Compound; Case; Theory; Remark; Result
α-cristobalite SiO2(101) with 4.9 single silanols per nm²; etch step (*NH)SiF(CH3)2 + HF(g) + NH3(g) → *NH2 + NH3(g) + SiF2(CH3)2(g) (HF breaking the last Si-N back bond, with NH3 as the proton's relay), 1.63 nm² cell; transition-state theory on rev-vdW-DF2//r2SCAN+rVV10; "r2SCAN+rVV10 missed its lab check on barriers; a higher saddle may lie on the way; a proton is already shared or passed in the adsorbed state; the products lie above the transition state"; "log₁₀ of the surface reaction rate constant k (s⁻¹) from the adsorbed state at 25 °C 1.4; log₁₀ of the surface reaction rate constant k (s⁻¹) from the adsorbed state at 250 °C 6.7; log₁₀ of the surface reaction rate constant k (s⁻¹) from the adsorbed state at 600 °C 9.6"
otherwise clean Ge(001)-2×1, strained by +1.5% in its plane; "reaction PH2* → PH* + H* (decomposition of an adsorbed fragment; the group's H moves to a surface Ge atom that is two bonds from its site, and its P atom bonds to a surface Ge atom that is two bonds from its site) at the two atoms of one dimer (Ge-PH2 and Ge-H), 2.64 nm² cell"; transition-state theory on RPBE//r2SCAN+rVV10; "r2SCAN+rVV10 missed its lab check on barriers; a state with two lone dangling bonds may have a lower, spin-polarized form; a structure isn't fully relaxed; its electronic state is in doubt; the path was followed in a higher electronic state"; "log10 of the rate constant in s⁻¹ at 300 °C 0.2; log10 of the rate constant in s⁻¹ at 400 °C 2.0; log10 of the rate constant in s⁻¹ at 500 °C 3.4"